Calculated properties

[r²SCAN+rVV10] GaB3N3P (P3m1): reciprocal of the direction-averaged inverse hole effective mass = 0.344 m₀
[LDA] As2Se3 (P-3m1), sheet, 3 layers: reciprocal of the direction-averaged inverse hole effective mass = 0.342 m₀
[r²SCAN] Ge6SnSi3C6 (Pm): reciprocal of the direction-averaged inverse hole effective mass = 0.412 m₀, mixing enthalpy with respect to Fmm2 Ge3Si2C3 and Fmm2 Ge3Sn2C3 = 10.92 meV atom⁻¹
[rVV10] Sn3GeSSe7 (Cm), free-standing 2D crystal, 2-layer slab (remark: doubtful: the gap is so narrow that the bands may be inverted): reciprocal of the direction-averaged inverse hole effective mass = 0.313 m₀
[r²SCAN] barium calcium sulfide (Ba2CaS3) (Immm): reciprocal of the direction-averaged inverse hole effective mass = 0.619 m₀
[revTPSS] PoHgSe2 (C2/m), free-standing 2D crystal, layer count 1: reciprocal of the direction-averaged inverse hole effective mass = 2.623 m₀
[GGA-PBEsol] Li2YO6I (R-3) (remark: doubtful): reciprocal of the direction-averaged inverse hole effective mass = 2.611 m₀
[LDA] WMoSeTe3 (Pmn21), free-standing 2D crystal, layer count 1: reciprocal of the direction-averaged inverse hole effective mass = 0.579 m₀
[GLLB-SC] ordered Sn1.5Si1.5N4 (Imm2): reciprocal of the direction-averaged inverse hole effective mass = 0.850 m₀
[r²SCAN+D3(BJ)] NaCaClBr2 (Cmcm): reciprocal of the direction-averaged inverse hole effective mass = 1.423 m₀
[GGA-PBEsol] SnGe3SeSTe2 (Pm) (remark: doubtful: the gap is so narrow that the bands may be inverted): reciprocal of the direction-averaged inverse hole effective mass = 0.096 m₀
[TASK] oxovanadium(V) phosphate (VPO5) (P4/nmm): reciprocal of the direction-averaged inverse hole effective mass = 1.993 m₀
[r²SCAN+D3(BJ)] ordered ZrS0.5Se1.5 (Pmn21): reciprocal of the direction-averaged inverse hole effective mass = 0.314 m₀
[r²SCAN] SnGeS2Se2 (P21/m), sheet, 3 layers: reciprocal of the direction-averaged inverse hole effective mass = 0.449 m₀
[vdW-DF-cx] LiMgH3 (R-3) (remark: doubtful): reciprocal of the direction-averaged inverse hole effective mass = 1.152 m₀
[vdW-DF2] SiSbTe3 (R-3): reciprocal of the direction-averaged inverse hole effective mass = 0.627 m₀